First-principles data

| compound | functional | remark | Ed (hopping, second easiest direction) [eV] |
|---|---|---|---|
| a single Cr adatom on bare InAs(110) | r2SCAN+rVV10 | this method missed its lab check on barriers; the adatom is metastable, as it's lower once it enters or rearranges the surface; it may sink or react before it hops; it lies within the top layers, so is no ordinary adatom; the saddle lies beneath the surface | 0.634 |